LaScB2Te6 (space group R-3, no. 148) by AM05 => hole mass (harmonic mean over directions) 0.377 m_e
Sb2S3, two-dimensional (2D) nanosheet by PBEsol (remark: doubtful: the k-points may have missed a band edge, or a crossing of bands) => hole mass (harmonic mean over directions) 2.204 m_e
ordered Ca0.5Sr0.5HfO3 (space group P4/mmm, no. 123) by PBEsol (remark: doubtful) => hole mass (harmonic mean over directions) 1.228 m_e
Li2GeTeO6 (space group R3, no. 146), -1% (0001) biaxial strain by LAK => hole mass (harmonic mean over directions) 1.990 m_e, energy relative to the unstrained cell 1.975 meV/atom, mean in-plane stress, positive in tension -3.056 GPa